We ran DFT (r2SCAN) on a Ga atom (with a share of the trapped electrons; neighbours O at 1.88, 1.90 and 1.97 Å; nearest metal Ga at 2.49 Å; 1.21 Å from the defect) at an O vacancy (charge 0; the missing O was bonded to 3 Ga; nearest metals Ga at 1.2 Å, Ga at 1.7 Å, Ga at 2.6 Å, Ga at 3.1 Å and Ga at 3.1 Å) in Ga-Zn-O in the amorphous phase (Ga:Zn at. ratio 5:1) (remark: such values missed their lab check; a learned potential made the glass; includes a lasting rearrangement of the glass) and found that its ⁷¹Ga QCC (C_Q) is 26.4 MHz and its asymmetry parameter of the nuclear quadrupole interaction is 0.71. When a Ga atom (bonded to 5 O; to 6 O without the defect; 1.96 Å from the defect) at an O vacancy (charge 0; the missing O was bonded to 3 Ga; nearest metals Ga at 1.5 Å, Ga at 2.0 Å, Ga at 2.1 Å, In at 3.5 Å and Ga at 3.7 Å) in amorphous In-Ga oxide (In:Ga = 1:5) is calculated with DFT (r2SCAN) (remark: such values missed their lab check; a learned potential made the glass), the ⁷¹Ga QCC (C_Q) is 11.8 MHz and the asymmetry parameter of the nuclear quadrupole interaction is 0.32. We ran HSE06 on r2SCAN geometries on a Ga atom (bonded to 5 O; 3.96 Å from the defect) at interstitial H (charge +1; as a hydroxyl; nearest metals Zn at 2.3 Å, Ga at 2.4 Å, Zn at 2.5 Å, Ga at 2.7 Å and Ga at 3.2 Å) in Ga-Zn-O in the amorphous phase (Ga:Zn at. ratio 2:1) (remark: such values missed their lab check; a learned potential made the glass; includes a lasting rearrangement of the glass) and found that its ⁷¹Ga QCC (C_Q) is 11.1 MHz. When a Ga atom (bonded to 4 O; 2.62 Å from the defect) at interstitial H (charge -1; as H on metal; nearest metals In at 1.8 Å, Ga at 1.9 Å, Ga at 2.6 Å, In at 2.7 Å and Ga at 3.2 Å) in amorphous In-Ga oxide (In:Ga = 1:2) is calculated with LAK on r2SCAN geometries (remark: such values missed their lab check; a learned potential made the glass; usually not the lowest form at this charge), the ⁷¹Ga QCC (C_Q) is 21.7 MHz.